First-principles data

Ni2AgSb (#123) was studied in HSE, where its C13 equals 128.9 GPa, its C33 equals 157.8 GPa, its C44 equals 57.76 GPa, its ν_H equals 0.375, its longitudinal acoustic velocity (polycrystalline average) equals 4.388 km/s and its polycrystalline transverse sound velocity equals 1.965 km/s. CrPd5Cu2 (#139) was studied in GGA-PBEsol (remark: not the ground state), where its C13 equals 167.0 GPa, its C33 equals 221.1 GPa, its C44 equals 105.5 GPa, its largest single-site spin moment (m_max) equals 2.738 Bohr magnetons, its ν_H equals 0.336 and its longitudinal acoustic velocity (polycrystalline average) equals 5.070 km/s. GaSiP (#160) was studied in optB88-vdW, where its C13 equals 28.91 GPa, its C33 equals 182.6 GPa, its C44 equals 46.07 GPa, its ν_H equals 0.214, its empirically predicted hardness H_V equals 8.267 GPa and its longitudinal acoustic velocity (polycrystalline average) equals 6.637 km/s. Within GGA-PBEsol, Y2CuAl (P4/mmm) is found to have a C13 of 57.37 GPa, a C33 of 107.3 GPa, a C44 of 50.08 GPa, a ν_H of 0.269, a longitudinal acoustic velocity (polycrystalline average) of 4.879 km/s and a polycrystalline transverse sound velocity of 2.742 km/s. Ca3SeTe2 (#164) was studied in GGA-PBEsol, where its C13 equals 29.94 GPa, its C33 equals 71.92 GPa, its C44 equals 35.58 GPa, its ν_H equals 0.237, its longitudinal acoustic velocity (polycrystalline average) equals 4.335 km/s and its polycrystalline transverse sound velocity equals 2.545 km/s. KScTe2 (#166) was studied in r²SCAN, where its C13 equals 19.35 GPa, its C33 equals 55.32 GPa, its C44 equals 21.89 GPa, its ν_H equals 0.240, its longitudinal acoustic velocity (polycrystalline average) equals 3.760 km/s and its polycrystalline transverse sound velocity equals 2.199 km/s. CdBi2S4 (R-3m) was studied in LDA, where its C13 equals 44.30 GPa, its C33 equals 73.49 GPa, its C44 equals 39.24 GPa and its ν_H equals 0.282. Within GGA-PBEsol, SrO3 (P-421m) is found to have a C13 of 33.27 GPa, a C33 of 157.1 GPa, a C44 of 33.80 GPa, a ν_H of 0.264, a longitudinal acoustic velocity (polycrystalline average) of 5.532 km/s and a polycrystalline transverse sound velocity of 3.134 km/s.